First-principles data

gaseous SbHCl⁺ (singlet, cation of: chlorohydridoantimony) was studied in ωB97X-D3(BJ), where its R_Sb–H equals 1.704 Å, its R_Sb–Cl equals 2.234 Å and its Cl–Sb–H interatomic angle equals 94 deg.